First-principles data

Task: estimate the PBE+D3(BJ) result for ZrSnS3Se (P3m1) (-1.2% biaxial strain in the (0001) plane).
Answer: strain perpendicular to the (0001) plane 0.608 %

Q: What does r2SCAN give for NbMo3C2N2 (P3m1) (+3.6% (0001) biaxial strain)?
A: The strain perpendicular to the (0001) plane is -1.779 %.

Q: What does PBE give for CoCu (P3m1) (-0.75% (0001) biaxial strain)?
A: The strain perpendicular to the (0001) plane is 0.445 %.

Task: estimate the PBE+D3(BJ) result for Ga4TeSe2S (R3m) (+3% (0001) biaxial strain).
Answer: strain perpendicular to the (0001) plane -2.091 %

Q: What does PBE+D3(BJ) give for PbSiP2 (P3m1) (-1% (0001) biaxial strain)?
A: The strain perpendicular to the (0001) plane is 0.219 %.

Task: estimate the PBE result for Ru2Cu5Al5 (R3) (-2% (0001) biaxial strain).
Answer: strain perpendicular to the (0001) plane 1.496 %

Q: What does PBE+D3(BJ) give for titanium(IV) sulfide (P-3m1) (+1.5% (0001) biaxial strain)?
A: The strain perpendicular to the (0001) plane is -0.600 %.

Q: What does PBEsol give for rhombohedral BTO (R3m) (+3% (0001) biaxial strain)?
A: The strain perpendicular to the (0001) plane is -0.768 %.